Computed values

crystal	space group	functional	remark	formation energy [eV per atom]	experimental value
rock-salt germanium selenide	Fm-3m	PBE+D2	doubtful: it includes the strain energy of another functional's geometry	-0.24	GeSe (Pnma): formation enthalpy -50.3 kJ/mol (298.15 K, fluorine combustion calorimetry)